Calculated properties

At the r2SCAN level, sodium hexafluoroscandate [P2₁/c] shows a max. phonon frequency of 590 1/cm and a highest zone-center longitudinal optical phonon frequency of 590 1/cm.
At the r2SCAN level, Li₂(BF₄)F [I4₁/amd] shows a max. phonon frequency of 1184 1/cm, a highest zone-center longitudinal optical phonon frequency of 1183 1/cm, a mean phonon frequency of 412 1/cm, a Debye temperature θ_D from the average phonon frequency of 790 K, a maximum phonon gap of 238 1/cm and a phonon zero-point energy E_ZP of 76.6 meV/atom.